| compound | space group | theory | mean atomic volume [Å³ per atom] |
|---|---|---|---|
| Ta₃V₃Nb | R-3 | PET-OMat-S (machine-learned potential) | 16 |
| IrCo₃Si₂ | Pmc2₁ | GGA-PBEsol | 11 |
| Fe₂Pd₈Pt | C2/m | EAM (force field) | 14 |
| RbHI₂ | I4/mcm | MACE-MPA-0 (machine-learned potential) | 40 |
| CuSnSb2 | I-42d | r²SCAN | 30 |
| Pd₄Cu₃In₂ | C2/m | HSEsol | 15 |
| Ta₃W₃Al₂ | R32 | r²SCAN | 16 |
| MgHfN₂ | R-3m | PET-OMat-S (machine-learned potential) | 11 |
| Ag₂HgSnS₃Te | Cm | SOGGA11-X | 28 |
| Ti3Mo2Co | P4/mmm | r²SCAN | 15 |
| MnCoGe | Pnma | r²SCAN | 13 |
| ZnTaNO₂ | I4/mcm | r²SCAN | 11 |